Calculated properties

## Be2PN3 in Cmc21, Si on N's site, site 4a at 0 0.35 0.86
r²SCAN with HSE06 band edges results
remark: further charges may be stable
transition level ε(1+/0) measured from the VBM: 2.45 eV
transition level ε(1+/0) measured down from the CBM: 3.88 eV
transition level ε(0/1−) measured from the VBM: 3.76 eV
transition level ε(0/1−) measured down from the CBM: 2.57 eV

## ScAlO3 perovskite, Cl substituting for O (Cl(O)), 4c lattice site at (0.46, 0.25, 0.62) in reduced coordinates
r²SCAN with HSE06 band edges results
remark: further charges may be stable
no. of unpaired electrons for defect charge +1: 0.00
no. of unpaired electrons for defect charge 0: 1

## WOBr4 in I4, F substituting for O (F(O))
r²SCAN+rVV10 with HSE06 band edges results
remark: further charges may be stable
no. of unpaired electrons for defect charge +1: 0.00
no. of unpaired electrons for defect charge 0: 1

## Hf3SnO8 in P2, Fe substituting for Hf (Fe(Hf)), 1c lattice site at (0.5, 0.5, 0) in reduced coordinates
r²SCAN with HSE06 band edges results
remark: further charges may be stable
no. of unpaired electrons for defect charge +2: 4
no. of unpaired electrons for defect charge +1: 3
no. of unpaired electrons for defect charge 0: 4
no. of unpaired electrons for defect charge -1: 5
no. of unpaired electrons for defect charge -2: 4
no. of unpaired electrons for defect charge -4: 4

## La2YRhO6 in P21/c, N substituting for O (N(O)), at (0.37, 0.21, 0.06), Wyckoff 4e, for the growth condition that minimizes the defect's E_f
r²SCAN with HSE06 band edges results
formation energy E_f of the defect with charge 0 for a Fermi level at the top of the valence band: 3.37 eV
formation energy E_f of the defect with charge -1 for a Fermi level at the top of the valence band: 4.94 eV

## BaAl4O7 in Pmn21, (010) surface plane, outermost layer 2 O, subsurface BaAl2, from the bulk band edges
DFT-HSE06 results
electron affinity (EA): 2.0 eV

## zinc-blende SiGe in F-43m, Sb–C defect pair (Sb(Si)–C(Si)), chemically ordered alloy
DFT-HSE06 results
remark: C_Si–Sb_Si(+1) can rearrange into a lower defect
total magnetisation (charge state +1): 0 μ_B

## alpha-SrSiO3 in C2/c, N on O's site, site 8f at 0.11 0.31 0.75
DFT-HSE06 results
remark: further charges may be stable
transition level ε(0/1−) measured from the VBM: 2.34 eV
transition level ε(0/1−) measured down from the CBM: 4.08 eV

## Ca2SiB2O7 in P-421m, B vacancy (V(B))
DFT-HSE06 results
remark: further charges may be stable
transition level ε(3+/1+) measured from the VBM: 0.22 eV
transition level ε(3+/1+) measured down from the CBM: 7.50 eV
transition level ε(1+/0) measured from the VBM: 1.36 eV
transition level ε(1+/0) measured down from the CBM: 6.37 eV
transition level ε(0/1−) measured from the VBM: 2.13 eV
transition level ε(0/1−) measured down from the CBM: 5.59 eV

## Mg3Sn2O7 in Cmc21, (100) surface, ending in O over Mg, from the bulk band edges
DFT-r2SCAN results
E_vac − E_VBM: 7.0 eV

## BiCuOSe in P4/nmm, (102) surface plane, outermost layer CuO, subsurface Se, from the bulk band edges
DFT-HSE06 results
electron affinity (EA): 3.8 eV

## theta-Al2O3 in C2/m, Si on Al's site next to a vacancy of Al
PBE0 results
remark: v_Al(-3) may not be converged
binding energy E_b ((Si(Al)-V(Al))^2- formed from Si(Al)^1+ + V(Al)^3-, > 0 is attractive): 1.48 eV